Within HSE06, a neutral vanadium vacancy (Vac<sub>V</sub>) in VSnS<sub>4</sub> [P2<sub>1</sub>/c] (24-atom simulation cell, with respect to the elemental phases) (remark: doubtful: it includes the strain energy of another functional's geometry) is found to have a defect formation energy of 4.31 eV. A neutral Fe vacancy (V<sub>Fe</sub>) (next to 2 Fe and 10 Pd) in Fe<sub>3</sub>Pd<sub>5</sub> [Cmmm] (supercell size: 32 atoms, chemical potential limit: Pd-rich) was studied in SOGGA (remark: doubtful: it includes the strain energy of another functional's geometry), where its defect formation energy equals 1.63 eV. Within r²SCAN+SOC, a neutral W-on-Ta antisite in TaW5Mo2 [Pbam] (32-atom cell, from the pure elements) (remark: doubtful: it includes the strain energy of another functional's geometry) is found to have a defect formation energy of 0.48 eV. A neutral Nb-on-Ag antisite defect (Nb<sub>Ag</sub>) in NbCo<sub>4</sub>Ag [F-43m] (24-atom simulation cell, with respect to the elemental phases) was studied in PBEsol, where its defect formation energy equals -1.05 eV. Within PBEsol, a neutral As self-interstitial (As<sub>i</sub>) in ordered In<sub>0.5</sub>Ga<sub>0.5</sub>As<sub>0.25</sub>Sb<sub>0.75</sub> [Pm] (32-atom simulation cell, with respect to the elemental phases) (remark: doubtful) is found to have a defect formation energy of 1.33 eV. A neutral Zn-on-Fe antisite defect (Zn<sub>Fe</sub>) in Y<sub>4</sub>FeZn<sub>3</sub> [P4/mmm] (32-atom simulation cell, with respect to the elemental phases) was studied in PET-OMat-S (machine-learned potential), where its defect formation energy equals -1.16 eV. A neutral Zn vacancy (V<sub>Zn</sub>) (site 6 of 6) in Zn<sub>6</sub>S<sub>3</sub>SeTe<sub>2</sub> [Cm] (24-atom simulation cell, with respect to the elemental phases) was studied in PET-OMat-S (machine-learned potential), where its defect formation energy equals 2.39 eV. A neutral Sb-on-Ge antisite in GaGeSb [P-3m1] (24-atom cell, from the pure elements) was studied in MS-B86bl (remark: doubtful: it includes the strain energy of another functional's geometry), where its defect formation energy equals 0.71 eV.